{"compound": "electron-impact cracking of RhOCl gas to RhO⁺ + Cl + 2e⁻", "method": "B2GP-PLYP-D3(BJ)//ωB97X-D3(BJ)", "remark": "not checked against measurements", "thermochemical threshold energy at 0 K [eV]": 11.94}
{"compound": "the gas-phase dissociative electron attachment e⁻ + RhCp(C4H6) → Rh(C4H6)⁻ + Cp", "system": "ligand: butadiene", "method": "ωB97M-V//ωB97X-D3(BJ)", "remark": "not checked against measurements; a ground state's spin is unsure", "thermochemical threshold energy at 0 K [eV]": 3.86}
{"compound": "the gas-phase dissociative ionization e⁻ + SnI → Sn + I⁺ + 2 e⁻", "method": "ωB97M-V//ωB97X-D3(BJ)", "remark": "not checked against measurements; an atom's spin-orbit lowering may be too small", "thermochemical threshold energy at 0 K [eV]": 12.99}
{"compound": "EI fragmentation pathway ReH + e⁻ → Re⁺ + H + 2e⁻ (gas phase)", "method": "CCSD(T)//ωB97X-D3(BJ)", "remark": "not checked against measurements", "thermochemical threshold energy at 0 K [eV]": 9.73}
{"compound": "gas-phase dissociative electron attachment e⁻ + BMe2(OEt) → BMe(OEt) + CH3⁻", "method": "PBE0-D3(BJ)//ωB97X-D3(BJ)", "remark": "not checked against measurements", "thermochemical threshold energy at 0 K [eV]": 4.31}
{"compound": "electron-impact cracking of SO2F2 gas to SOF2⁺ + O + 2e⁻", "method": "CCSD(T)//ωB97X-D3(BJ)", "remark": "not checked against measurements", "thermochemical threshold energy at 0 K [eV]": 16.37}
{"compound": "the gas-phase dissociative ionization e⁻ + In(NMe2)2 → In(NMe2) + NMe2⁺ + 2 e⁻", "method": "r2SCAN-D4//ωB97X-D3(BJ)", "remark": "not checked against measurements; a ground state's spin is unsure; the ion is taken intact, though it has a lower isomer", "thermochemical threshold energy at 0 K [eV]": 9.27}
{"compound": "gas-phase EI fragmentation pathway W(CO)2(NO) + e⁻ → [W(CO)2]⁺ + NO + 2e⁻", "method": "r2SCAN-D4//ωB97X-D3(BJ)", "remark": "not checked against measurements; a ground state's spin is unsure", "thermochemical threshold energy at 0 K [eV]": 11.16}
{"compound": "gas-phase dissociative electron attachment e⁻ + Mo(Me-amd)2 → Mo(Me-amd) + Me-amd⁻", "system": "Me-amd: N,N'-dimethylacetamidinato", "method": "PBE0-D3(BJ)//ωB97X-D3(BJ)", "remark": "not checked against measurements", "thermochemical threshold energy at 0 K [eV]": 3.16}
{"compound": "electron-impact cracking of SiH(NiPr2) gas to Si(NiPr2)⁺ + H + 2e⁻", "method": "PBE0-D3(BJ)//ωB97X-D3(BJ)", "remark": "not checked against measurements", "thermochemical threshold energy at 0 K [eV]": 8.93}
{"compound": "gas-phase ion-pair process e⁻ + SeCl(SH) → SeCl⁺ + SH⁻ + e⁻", "method": "PBE0-D3(BJ)//ωB97X-D3(BJ)", "remark": "not checked against measurements", "thermochemical threshold energy at 0 K [eV]": 9.53}
{"compound": "the gas-phase ion-pair formation e⁻ + BiCl2 → BiCl⁺ + Cl⁻ + e⁻", "method": "ωB97M-V//ωB97X-D3(BJ)", "remark": "not checked against measurements", "thermochemical threshold energy at 0 K [eV]": 7.34}